DFT results

rutile hafnium dioxide / DFT-PBE (remark: doubtful: it includes the strain energy of another functional's geometry) / energy relative to the fluorite structure -59.99 meV/atom